First-principles data

We ran r2SCAN+rVV10 on CdBe3Se4(100) in Pmn2_1 and found that its surface energy is 0.53 J/m². We ran r²SCAN on Ag7Au2(11-20) in P-31m and found that its surface energy is 1.04 J/m². When NaFe4Pt2(310) in P4_2/mnm is calculated with r²SCAN, the surface energy is 1.39 J/m². We ran r²SCAN on Cu3Ta7O19(10-10) in P6_3/m and found that its surface energy is 1.41 J/m². When Y2CdGa3Ge(010) in Cmmm is calculated with r²SCAN, the surface energy is 0.64 J/m². We ran r2SCAN+rVV10 on ordered In0.25Al0.75Sb(120) in Pmn2_1 and found that its surface energy is 0.63 J/m². When Al16Ti7MoO40(011) in Pmm2 is calculated with r²SCAN, the surface energy is 1.02 J/m². When HfCu2(10-11) in P6/mmm is calculated with r²SCAN, the surface energy is 1.82 J/m². We ran r2SCAN+rVV10 on the (102) surface of NbPt7B in P4/mcc (remark: perhaps lowered by a distortion) and found that its surface energy is 1.69 J/m². When LiRhAl2(111) in Fm-3m is calculated with r2SCAN+rVV10, the surface energy is 1.55 J/m². When BaIrSi3(100) in I4mm is calculated with r²SCAN, the surface energy is 0.94 J/m². When the (111) face of Bi2O2(SO4) in C2/c is calculated with r²SCAN, the surface energy is 0.46 J/m². When LiLa4Te5(100) in I4 is calculated with r2SCAN+rVV10, the surface energy is 0.67 J/m². We ran r²SCAN on HfIrZn(001) in Cmcm and found that its surface energy is 1.95 J/m². When the (110) face of karrooite (MgTi2O5) in Cmcm is calculated with PBEsol, the surface energy is 0.79 J/m². When the (102) surface of CuAl2PN4 in I-4 is calculated with r²SCAN, the surface energy is 2.25 J/m². When the (111) surface of Co3Si7 in Im-3m (no spin) is calculated with r²SCAN, the surface energy is 1.51 J/m². When the (10-10) surface of MnCr2N3 in P6322 is calculated with r²SCAN, the surface energy is 2.39 J/m². We ran r2SCAN+rVV10 on the (311) surface of Nb4Pt4In3Ga in P-43m (remark: may be polar) and found that its surface energy is 2.33 J/m². When TaIr7(20-21) in P-6m2 is calculated with r²SCAN, the surface energy is 2.87 J/m². When MnInReO7(0001) in P-3 is calculated with r2SCAN+U+rVV10, the surface energy is 0.19 J/m². When IrPt3Sn4(01-11) in P-3m1 is calculated with r²SCAN, the surface energy is 1.27 J/m². We ran r²SCAN on HfNbMoN3(01-12) in R3 and found that its surface energy is 2.98 J/m². When Pt5Cu3P2(114) in I4/mmm is calculated with r²SCAN, the surface energy is 1.18 J/m². When the (111) surface of Cs2C2O4 in Pbam is calculated with r2SCAN+rVV10, the surface energy is 0.29 J/m². We ran PBEsol on BaPtAu2Ga4(102) in P4/mmm and found that its surface energy is 0.84 J/m². We ran r²SCAN on the (112) surface of ZnAu2GeO4 in I-42d (remark: may be polar) and found that its surface energy is 0.92 J/m². We ran r2SCAN+rVV10 on TaOI3(21-30) in P6_3/mcm and found that its surface energy is 0.11 J/m². We ran r²SCAN on Ti3Al7(11-2) in C2/m and found that its surface energy is 1.54 J/m². When the (021) surface of Mg3Pt5B in Pmc21 is calculated with r²SCAN, the surface energy is 1.61 J/m². We ran r2SCAN+rVV10 on the (311) surface of galena (PbS) in Fm-3m and found that its surface energy is 0.48 J/m². We ran r²SCAN on the (001) surface of NiPd3Be4 in P4/mmm (no spin) and found that its surface energy is 2.03 J/m².